{"compound": "bare zinc-blende ZnS(110)", "system": "surface Zn atom (bonded to 2 S, and to 2 Cl of the adsorbate; 0.3 Å below the adsorbate-free surface's top heavy atom) beside reacted SiCl4 (split into Cl3Si (on S and Zn) and Cl (on Zn)), adsorbed at a surface density of 0.82 × 10¹⁴ per cm²", "method": "r²SCAN+rVV10", "remark": "other products may be lower", "Zn-S bond length (min) [Å]": 2.24, "maximum bond distance r_max(Zn–S) [Å]": 2.27, "length of the shortest zinc–chlorine bond to the adsorbate [Å]": 2.39, "d_max(Zn–Cl_ads) [Å]": 2.43}